Computed values

crystal  system  method  remark  result
CH3CH2I* → CH3CHI* + H* on Ir(111) with 1.9 hfac ligands per nm² preadsorbed  1.61 nm² cell, hfac: hexafluoroacetylacetonate  harmonic transition-state theory on RPBE//rev-vdW-DF2  any barrier to entering the layer is left out  log10 of the probability of reaction per impinging gas molecule at 300 °C, provided the layer does not block it -17.7
RuCl2(CO)3* → RuCl2(CO)2* + CO* on CH3/Ru(0001) (CH3 precoverage = 3.9 nm⁻²)  surface cell area 1.02 nm²  harmonic transition-state theory on RPBE//rev-vdW-DF2  may be too fast, as any rise to the separated fragments isn't counted  log10 of the probability of reaction per impinging gas molecule at 300 °C, provided the layer does not block it 0.0
H2O2* dissociation to 2 OH* on Rh(111) with 1.9 ethylcyclopentadienyl (EtCp) per nm²  surface cell area 1.57 nm²  harmonic transition-state theory on RPBE//rev-vdW-DF2  any barrier to entering the layer is left out  log10 of the probability of reaction per impinging gas molecule at 300 °C, provided the layer does not block it -3.7
reaction Ni(CH2CHCH2)(Cp)* → Ni(CH2CHCH2)* + (Cp)* on Ni-terminated δ-Ni2Si(100) (axes b < a < c) precovered with 13.4 Si per nm²  surface cell area 1.05 nm²  harmonic transition-state theory on RPBE//rev-vdW-DF2  DFT didn't follow the whole path; may be too fast, as any rise to the separated fragments isn't counted  log10 of the reactive uptake coefficient per gas-surface collision at T = 300 °C -2.2
reaction Ti(N(CH3)2)2Cl2* → Ti(CH3NCH2)(N(CH3)2)Cl2* + H* on Al-terminated γ-TiAl(110) precovered with 6.6 H per nm²  surface cell area 1.37 nm²  harmonic transition-state theory on optB88-vdW//rev-vdW-DF2  the same calculation in rev-vdW-DF2 missed its lab check on clean surfaces' barriers; the layer has a lower arrangement that the search missed; counts from the reactant's rearranged layer; the top may be too high, as its layer is in a higher form than the reactant's; may be too fast, as any rise to the separated fragments isn't counted  log10 of the probability of reaction per impinging gas molecule at 300 °C, provided the layer does not block it 0.0
*MoOCl4 → *MoOCl3 + *Cl on Mo(321) predosed with boron to 16.2 atoms nm⁻²  surface cell area 1.11 nm²  harmonic transition-state theory on rev-vdW-DF2  this method missed its lab check on clean surfaces' barriers; the search may have missed a lower arrangement of the layer; may be too fast, as any rise to the separated fragments isn't counted  log10 of the reactive uptake coefficient per gas-surface collision at T = 300 °C 0.0
the reaction AlCl3* → AlCl2* + Cl* on Al/Ni-terminated NiAl(110) precovered with 3.0 Me-amd per nm²  1.64 nm² cell, Me-amd: N,N'-dimethylacetamidinate  harmonic transition-state theory on RPBE//rev-vdW-DF2  any barrier to entering the layer is left out; may be too fast, as any rise to the separated fragments isn't counted  log10 of the probability of reaction per impinging gas molecule at 300 °C, provided the layer does not block it -24.6
MoO2Br2* → MoO2Br* + Br* on H-precovered, Si-terminated Mo3Si(110) (14.8 H/nm²)  surface cell area 1.35 nm²  harmonic transition-state theory on r2SCAN+rVV10//rev-vdW-DF2  the same calculation in rev-vdW-DF2 missed its lab check on clean surfaces' barriers; the barrier may be too high, as the path starts above the reactants' lowest state; the layer rearranges into a higher form than its reference, and a lower one may exist; may be too fast, as any rise to the separated fragments isn't counted  log10 of the probability of reaction per impinging gas molecule at 300 °C, provided the layer does not block it 0.0
SiH2I2* → SiH2I* + I* on Si-terminated C54-TiSi2(111) with preadsorbed N(CH3)2 at 3.7 nm⁻²  surface cell area 1.36 nm²  harmonic transition-state theory on optB88-vdW//rev-vdW-DF2  the same calculation in rev-vdW-DF2 missed its lab check on clean surfaces' barriers; the layer rearranges into a higher form than its reference, and a lower one may exist; any barrier to entering the layer is left out  log10 of the probability of reaction per impinging gas molecule at 300 °C, provided the layer does not block it -5.4
Cu(dmap)2(ads) → Cu(CH3N(CH3)CH2C(CH3)O)(dmap)(ads) + H(ads) on θ-CuAl2(001) with Al termination and 2.7 C2H5/nm² preadsorbed  1.83 nm² cell, dmap: 1-dimethylamino-2-propoxide  harmonic transition-state theory on r2SCAN+rVV10//rev-vdW-DF2  the same calculation in rev-vdW-DF2 missed its lab check on clean surfaces' barriers; may be too fast, as any rise to the separated fragments isn't counted; further bonds break past the saddle  log10 of the probability of reaction per impinging gas molecule at 300 °C, provided the layer does not block it 0.0
reaction AlH3(N(CH3)3)* → AlH2(N(CH3)3)* + H* on Al-terminated RuAl(100) precovered with 5.6 Cl per nm²  surface cell area 1.07 nm²  harmonic transition-state theory on rev-vdW-DF2  this method missed its lab check on clean surfaces' barriers; the search may have missed a lower arrangement of the layer; any barrier to entering the layer is left out; may be too fast, as any rise to the separated fragments isn't counted  log10 of the probability of reaction per impinging gas molecule at 300 °C, provided the layer does not block it 0.0